DFT results

compound, space group, case, functional, remark, result
TiN (titanium nitride), "Fm-3m, cubic", "self-supporting film (orientation (100), thickness 4.02 nm), 19 atomic layers, 300 K, current along [011], by projection on atomic spheres", r2SCAN, -, "G_layer/G_total (ballistic, layer 1 from the top, Ti/N) 5.0 %; G_layer/G_total (ballistic, layer 2 from the top, Ti/N) 5.8 %; G_layer/G_total (ballistic, layer 3 from the top, Ti/N) 5.1 %; G_layer/G_total (ballistic, layer 4 from the top, Ti/N) 5.2 %; G_layer/G_total (ballistic, layer 5 from the top, Ti/N) 5.3 %; G_layer/G_total (ballistic, layer 6 from the top, Ti/N) 5.1 %"
"β-Si3N4(0001) with 6.0 NH2 and 6.0 NH per nm², after adsorbing 2.7 HF per nm²", -, "reaction HF(g) → HF(surface, split or whole), 1.50 nm² cell", HSE06//r2SCAN+rVV10, not checked against measurements, "integral reaction energy at this coverage, averaged from zero coverage -1.04 eV; mean ΔE_rxn from 1.3 nm⁻² up to this coverage -1.13 eV"
gaseous SnI⁻, -, "triplet, anion of: tin monoiodide", ωB97M-V//ωB97X-D3(BJ), "the singlet is spin-contaminated, so the true gap is probably about twice this", ΔE_elec(singlet − triplet) 0.19 eV
clean Si(001)-(2×1) surface with one P substituted just below the reaction site, -, "reaction Si2H6(g) → Si2H5* + H* (dissociative adsorption) at the two atoms of one dimer (bare Si and bare Si), 2.36 nm² cell", r2SCAN+rVV10, -, "ΔZPE‡ (transition state minus adsorbed state) -0.03 eV; zero-point correction to ETS, with the separated reactants as the zero of energy -0.01 eV; change in the pre-reaction adsorption energy on including ZPE 0.02 eV; zero-point correction to ΔE_rxn, from the separated reactants to the product 0.05 eV"
a-InGaZnO₄ (6.9 OH/nm²), -, "N atom (in C6H18HfN3; bonded to 2 C and Hf; one of 2 alike) of the adsorbed product of the step O-H* + Hf(NMe2)4 → O-Hf(NMe2)3* + HNMe2, coverage 0.86 per nm²", r2SCAN ΔSCF on r2SCAN+rVV10 geometries, "not checked against measurements; one small patch, and a learned potential made the glass; the surface is metastable, as it has a lower form; the product may have lower forms", "N 1s XPS peak shift in binding energy, with N bonded to 2 C and one Hf in vapor-phase Hf(NMe2)4 set to zero -0.61 eV; N 1s core-level shift in the initial-state approximation, referenced to N bonded to 2 C and Hf in gas-phase Hf[N(CH3)2]4 0.13 eV; ΔBE_final-state(N 1s) vs. N bonded to 2 C and Hf in Hf(NMe2)4(g) -0.74 eV"
bare Cu(111), -, "Mg atom (in C5H5Mg; bonded to 5 C, and to 3 Cu of the surface) of reacted MgCp2 (split into C5H5Mg (on Cu) and C5H5 (on Cu)), coverage 1.14 per nm²", r2SCAN ΔSCF on r2SCAN+rVV10 geometries, "its lab check passed, but had no case like this; its calibration, in a metal, may not carry over; other products may be lower", "binding energy of the Mg 2p3/2 photoemission line (zero at the Fermi level, calibrated using one measured line) 49.93 eV"
pseudomorphic Mg on bare MgO(100), -, -, PBEsol, the same calculation in r2SCAN+rVV10 missed its lab check on wetting, "per-atom energy of deposited monolayer 1 relative to the unstrained bulk metal (negative if the film wets the substrate) 0.43 eV; ΔEf (ML 2) per atom vs. unstrained bulk metal 0.11 eV; ΔEf (ML 3) per atom vs. unstrained bulk metal 0.06 eV; excess surface energy of the monolayer-covered substrate over the bare substrate, bulk-metal reference 0.78 J m⁻²; average energy per atom to desorb the whole first monolayer as free atoms 1.28 eV"
gas-phase dissociative electron attachment e⁻ + ZrCpMe3 → ZrCpMe2 + CH3⁻, -, -, r2SCAN-D4//ωB97X-D3(BJ), not checked against measurements, "Eth (thermochemical, 0 K) 3.01 eV"